Computed values

Calculations on tetragonal Ga2SeS2 (I41md) with r2SCAN+rVV10 yield an rms displacement of Ga along c at 298 K of 0.111 Å, a Ga RMS displacement ⊥ c at 298 K of 0.108 Å, an rms displacement of Se along c at 298 K of 0.118 Å, a Se RMS displacement ⊥ c at 298 K of 0.155 Å, an rms displacement of S along c at 298 K of 0.108 Å and a S RMS displacement ⊥ c at 298 K of 0.105 Å.

With r2SCAN with spin–orbit coupling, we obtain for p-type transport in orthorhombic BeSnN2 (Pna21) a Seebeck coefficient α for a doping density of 1e+18/cm³ at room temperature of 508 μV/K, a Seebeck coefficient α for a doping density of 1e+19/cm³ at room temperature of 313 μV/K, a Seebeck coefficient α for a doping density of 1e+20/cm³ at room temperature of 149 μV/K and a Seebeck coefficient α for a doping density of 1e+21/cm³ at room temperature of 74 μV/K.

With r2SCAN with spin–orbit coupling, we obtain for p-type transport in rhombohedral HgCdTeSe (R3m) (remark: The undoped crystal's own electrons and holes change the coefficient by 10 μV/K or more up to 10¹⁹ per cm³ at 300 K, up to 10¹⁹ at 600 K and up to 10²⁰ at 900 K, and the second set's often at heavier doping and lower temperature too. Those values, of which some even have their sign reversed, hang on the overlap, and on giving electrons and holes the same relaxation time. r2SCAN can close a real gap. HSE06 gives these bands a gap of 0.10 eV) a Seebeck coefficient α for a doping density of 1e+18/cm³ at 900 K of -35 μV/K, a Seebeck coefficient α for a doping density of 1e+19/cm³ at 900 K of 15 μV/K, a Seebeck coefficient α for a doping density of 1e+20/cm³ at 900 K of 152 μV/K and a Seebeck coefficient α for a doping density of 1e+21/cm³ at 900 K of 73 μV/K.

With r2SCAN+rVV10, we obtain for hexagonal Ge2Sb2Te5 (P-3m1) an average self-force constant of Ge of 70 N/m, an average self-force constant of Sb of 67 N/m and an average self-force constant of Te of 72 N/m.

Calculations on holes in CsNdTa2O7 (P4/mmm) with HSE06 hybrid DFT yield a Seebeck coefficient α for a doping density of 1e+18/cm³ at 900 K of 799 μV/K, a Seebeck coefficient α for a doping density of 1e+19/cm³ at 900 K of 601 μV/K, a Seebeck coefficient α for a doping density of 1e+20/cm³ at 900 K of 403 μV/K and a Seebeck coefficient α for a doping density of 1e+21/cm³ at 900 K of 210 μV/K.

With r2SCAN+rVV10, we obtain for orthorhombic HfSnS3 (Pnma) a phonon free energy Fph(50 K) of 34 meV atom⁻¹, a phonon free energy Fph(100 K) of 30 meV atom⁻¹, a phonon free energy Fph(200 K) of 10 meV atom⁻¹, a phonon free energy Fph(298 K) of -20 meV atom⁻¹, a phonon free energy Fph(600 K) of -153 meV atom⁻¹ and a phonon free energy Fph(1000 K) of -389 meV atom⁻¹.

With r2SCAN meta-GGA, we obtain for tetragonal distrontium iridium tetroxide (I41/acd) a net magnetic moment μ of 0.14 μ_B/atom. In experiments on Sr2IrO4 (I41/acd), the saturation moment per atom is 0.0071 μB (polycrystal, 5 K, weak ferromagnet, value at 70 kOe, magnetometry).

Calculations on CaAl2S4 (Cccm) (at 300 K) with r2SCAN meta-GGA yield a median speed of the phonons responsible for heat conduction along the easiest heat-flow direction of 2.6 km s⁻¹ and a median phonon lifetime (heat-carrying modes, κ_max direction) of 3.0 ps.